{"compound": "single Pd adatom on suspended single-layer 1H-MoS2 containing one S vacancy in its upper face, at 6% biaxial tension", "system": "at the top of the penetration barrier", "method": "r²SCAN+rVV10", "E_def of the sheet [eV]": 1.98}